Ce3Si2 (P4/mbm): calculated and measured properties

Density: expt.: 5.979 g/cm³ (X-ray) | calculated: r²SCAN 6.14 g/cm³